Simulation summary

Within r2SCAN, NiPd3 (#58) is found to have a K0 of 179 GPa. Within r2SCAN, Ti2Fe2CoRhAl2 (P-4m2) is found to have a K0 of 209 GPa. Within r2SCAN, Na2ThF6 (#150) is found to have a K0 of 58 GPa. Y4PdIn3 (#123) was studied in r2SCAN, where its K0 equals 68 GPa. Within r2SCAN+U, RbMnO2 (P-1) is found to have a K0 of 52 GPa. strontium sulfite (#62) was studied in r2SCAN, where its K0 equals 62 GPa. lithium hydrogen tartrate (#4) was studied in r2SCAN+rVV10, where its K0 equals 28 GPa. Within r2SCAN, CuAlSnS4 (#74) is found to have a K0 of 87 GPa. Within r2SCAN, Zr2PdAl6 (P-3m1) is found to have a K0 of 118 GPa. Rb2VBr6 (#71) was studied in r2SCAN+U+rVV10, where its K0 equals 18 GPa. Within r2SCAN, rubidium hexafluorogermanate (#164) is found to have a K0 of 30 GPa. Within r2SCAN, Zr2MoSi2 (#127) is found to have a K0 of 172 GPa. Within r2SCAN, Sr2AgSn6 (Amm2) is found to have a K0 of 43 GPa. Within r2SCAN, La2PtSi2 (C2/m) is found to have a K0 of 79 GPa. Within r2SCAN+rVV10, Y2ZnTe (#63) is found to have a K0 of 65 GPa. Within r2SCAN, NiAsSe (#198) is found to have a K0 of 109 GPa.